DFT results

VBr3 in R-3 by rev-vdW-DF2 → net spin moment 0.50 Bohr magnetons per atom
NiPdFe(0 1 0) surface in #44, 8.8 Å thick film by BLYP → net spin moment 1.31 Bohr magnetons per atom
Co6Ir(10-11) surface in #148, 4.2 Å thick film by PBEsol → net spin moment 1.60 Bohr magnetons per atom
CuCo in #123 by optB88-vdW → net spin moment 0.81 Bohr magnetons per atom